Computed values

compound	system	functional	remark	result
a free-standing (011) film of 8 cation layers cut from polar orthorhombic (Pca21) ZrO2	polar axis c, with 1 × (O replaced by 2 Cl) on each face per 38 Å² cell, faces named by its polarization as cut	r²SCAN on r²SCAN+rVV10 geometries	not checked against measurements; the film left that phase as it relaxed, and what it became depends on the search; rough, as the bare film leaves this phase	energy change from the bare film (per O replaced by 2 Cl, taking up HCl and giving off H2O, negative if favorable) -1.634 eV
a free-standing (011) film of 8 cation layers cut from polar orthorhombic (Pca21) HfO2	polar axis c, with 3 × (O replaced by 2 F) on each face per 37 Å² cell	r²SCAN+rVV10	not checked against measurements; includes the effect of the field from its faces' net charge; rough, as the bare film leaves this phase	energy change from the bare film (per O replaced by 2 F, taking up HF and giving off H2O, negative if favorable) -1.869 eV
unsupported (001) nanosheet comprising 2 cationic layers of orthorhombic Pca21-Hf0.5Zr0.5O2	polar axis along c, alternating Hf and Zr planes, 2 H2O adsorbed on each surface and 1 H⁺ transferred from the positive to the negative surface per 26 Å² cell	LDA on r²SCAN+rVV10 geometries	not checked against measurements; rough, as the bare film leaves this phase	energy change from the bare film (per cell, taking up H2O, negative if favorable) -7.183 eV